Simulation summary

compound & case & theory & ω$_E$ (stiffest axis, all other atoms clamped) [cm⁻¹] & ν̃_E (intermediate-stiffness axis, all other atoms fixed) [cm⁻¹] & Einstein-oscillator wavenumber ν̃_E for one atom vibrating along its axis of smallest force constant in an otherwise rigid lattice [cm⁻¹] \\
\hline
4H-SiC & complex of Ti substituting for Si and P substituting for C, 4H polytype, charge 0, Cs but nearly C3v symmetry, atom: the defect's P, with 3 Si and 1 Ti as neighbours & r2SCAN & 460 & 455 & 435 \\